DFT (PBE) run on rock-salt hafnium monocarbide finished: density of states within about 0.4 eV of the Fermi energy = 0.144 states/eV per atom
DFT (PBEsol) run on KSrNbPO6 (F-43m), neutral Sr-on-K antisite, 40-atom cell finished: density of states within about 0.4 eV of the Fermi energy = 0.427 states/eV per atom
DFT (r2SCAN) run on Ni3RuPt2 (C2/m) finished: density of states within about 0.4 eV of the Fermi energy = 0.954 states/eV per atom, spin polarization near EF = -43.01 %, largest local magnetic moment (spin contribution) = 1.159 μ_B
DFT (PBEsol) run on LaPt2Zn (P63/mmc), Al dopant on a Zn site (Al(Zn)) (site 1 of 3), 1 in 6 finished: density of states within about 0.4 eV of the Fermi energy = 0.475 states/eV per atom
DFT (PBE) run on HfW2TiO8 (P2/m) finished: density of states within about 0.4 eV of the Fermi energy = 0.532 states/eV per atom
DFT (PBE) run on Li2MnCoAs2 (P-4m2), Zn substituting for Li, 1 in 8 (remark: doubtful) finished: density of states within about 0.4 eV of the Fermi energy = 0.582 states/eV per atom, spin polarization near EF = -4.87 %, total magnetization of the cell = 6.382 μ_B, largest local magnetic moment (spin contribution) = 2.382 μ_B
PBE+D3(BJ) run on HfMoS4 (P-6m2), neutral vacant S site (Va(S)) (next to 3 Hf), 24-atom cell finished: density of states within about 0.4 eV of the Fermi energy = 0.269 states/eV per atom
DFT (PBE) run on AgAl6 (C2/m), Cu dopant on an Ag site (Cu(Ag)), 1 in 4 (remark: doubtful) finished: density of states within about 0.4 eV of the Fermi energy = 0.365 states/eV per atom
DFT (PBE) run on MoSiC2 (P3m1) finished: density of states within about 0.4 eV of the Fermi energy = 0.411 states/eV per atom
DFT (r2SCAN) run on YNi5 (P6/mmm), neutral Y-on-Ni antisite (6-fold site), 36-atom cell finished: density of states within about 0.4 eV of the Fermi energy = 0.850 states/eV per atom, spin polarization near EF = -44.15 %, total magnetization of the cell = 8.887 μ_B, largest local magnetic moment (spin contribution) = 0.460 μ_B
DFT-LDA run on SiPb (P63mc), Ge dopant on a Pb site (Ge(Pb)), 1 in 18 finished: density of states within about 0.4 eV of the Fermi energy = 0.086 states/eV per atom
DFT (PBEsol) run on TaNb3PN3 (Pm), C dopant on a N site (C(N)) (site 2 of 3), 1 in 12 finished: density of states within about 0.4 eV of the Fermi energy = 0.261 states/eV per atom
DFT (PBE) run on GeSi8C3 (Cm), neutral vacant Si site (Va(Si)) (site 4 of 8), 36-atom cell finished: density of states within about 0.4 eV of the Fermi energy = 0.155 states/eV per atom
DFT-LDA run on OsO2 (osmium dioxide) (P42/mnm), neutral interstitial B atom (B(i)), 24-atom cell finished: density of states within about 0.4 eV of the Fermi energy = 0.465 states/eV per atom
DFT-LDA run on ordered Sn0.25Si0.25Ge0.5 (R3m), In dopant on a Si site (In(Si)), 1 in 7 (remark: doubtful) finished: density of states within about 0.4 eV of the Fermi energy = 0.129 states/eV per atom
DFT (PBEsol) run on RhCuAl6 (P4/mmm) (remark: doubtful) finished: density of states within about 0.4 eV of the Fermi energy = 0.401 states/eV per atom
DFT (PBEsol) run on VRuCoNiSi8 (Cm) finished: density of states within about 0.4 eV of the Fermi energy = 0.362 states/eV per atom, Ru2CoNiSi8–V2CoNiSi8 mixing energy (C2/m endmembers as reference) = 16.30 meV per atom
DFT-LDA run on L12 Au3Ag (Pm-3m), neutral Au antisite on the Ag site (Au(Ag)), 32-atom cell finished: density of states within about 0.4 eV of the Fermi energy = 0.285 states/eV per atom
revTPSS run on Hf4CN3 (I4/mmm) finished: density of states within about 0.4 eV of the Fermi energy = 0.247 states/eV per atom
DFT (PBE) run on Ca2Si3C (R32), neutral vacant Ca site (Va(Ca)) (next to 2 C, 6 Ca and 12 Si), 24-atom cell finished: density of states within about 0.4 eV of the Fermi energy = 0.295 states/eV per atom
DFT (r2SCAN) run on Laves phase CsBi2, Pb dopant on a Bi site (Pb(Bi)), 1 in 16 (remark: doubtful) finished: density of states within about 0.4 eV of the Fermi energy = 0.342 states/eV per atom
DFT (PBE) run on Mn2FeCo3Ni6 (Pmm2), Li substituting for Ni (site 5 of 6), 8.33% Li finished: density of states within about 0.4 eV of the Fermi energy = 1.086 states/eV per atom, spin polarization near EF = -18.57 %, total magnetization of the cell = 32.65 μ_B, largest local magnetic moment (spin contribution) = 3.052 μ_B
DFT (PBEsol) run on rock-salt scandium arsenide, neutral As self-interstitial (As(i)), 32-atom cell finished: density of states within about 0.4 eV of the Fermi energy = 0.297 states/eV per atom
DFT (r2SCAN) run on Ag4BC3 (P-6m2) finished: density of states within about 0.4 eV of the Fermi energy = 0.251 states/eV per atom